Computed values

underdense amorphous InGaZnO4 of density 5.53 g/cm³, O atom (neighbours Ga at 1.85 Å (which has 5 O), Ga at 1.87 Å (4 O), In at 2.19 Å (5 O)), defect-free, quenched sample 5 by DFT-r2SCAN (remark: not checked against measurements; a learned potential made the glass) -> initial-state contribution to the O 1s binding energy shift from the average over O atoms in the defect-free film -0.22 eV